Simulation summary

Q: What does HSE06 give for aluminium antimonide (F$\bar{4}$3m) (-1% uniaxial strain along [111])?
A: The calculated smallest direct gap is 2.165 eV.
Experimentally, unstrained AlSb (zincblende, F-43m) has a smallest direct gap of 2.3 eV (295 K, critical point E0, electroreflectance).

Q: What does LC-ωPBE give for B3 N2 P1 (C222) (at 1.5 GPa)?
A: The calculated band gap is 7.50 eV.

Task: estimate the HISS result for Mo2 S8 Ta1 W1 (P3m1) (+1.5% biaxial strain in the (0001) plane).
Answer: calculated band gap 0.00 eV

Q: What does mBEEF give for Ca1 Mg2 O8 P2 (P$\bar{3}$)?
A: The mean electron effective mass is 0.54 electron masses.

Q: What does LDA give for H6 Ir1 K1 Pb1 (P3m1)?
A: The mean electron effective mass is 0.69 electron masses.

Task: estimate the PET-OMat-S (machine-learned potential) result for magnesium silicon nitride (R3m).
Answer: formation energy -0.88 eV per atom

Task: estimate the LDA result for Ge1 Ni1 Zr1 (P$\bar{6}$2m).
Answer: density of states within about 0.2 eV of the Fermi level 0.551 states/eV per atom

Task: estimate the r2SCAN result for Al2 Cu1 Ir2 Pt1 (C2).
Answer: electron-phonon coupling constant λ 0.317 and electrons' mean free path at 300 K 9.098 nm

Q: What does PET-OMAD-S (machine-learned potential) give for Hf2 N2 O1 (I4/mmm)?
A: The shear modulus (Hill average) is 41.05 GPa, the Young's modulus (Hill average) is 113.8 GPa, the elastic constant C11 is 204.2 GPa, the elastic constant C12 is 143.9 GPa, the elastic constant C13 is 134.9 GPa and the elastic constant C33 is 269.5 GPa.

Q: What does LAK give for Ba1 C2 Fe2 (I4/mmm)?
A: The calculated band gap is 0.00 eV.

Q: What does HSE03 give for Bi2 Cs1 K5 (P3m1)?
A: The volume is 48.1 Å³ per atom.

Task: estimate the HSE06 result for Ag2LaAs2 (P-3m1).
Answer: elastic constant C33 105.1 GPa, elastic constant C44 18.73 GPa, Poisson's ratio (Hill average) 0.344, longitudinal speed of sound in a polycrystal 3.839 km/s, transverse speed of sound in a polycrystal 1.872 km/s and elastic Debye temperature 219.0 K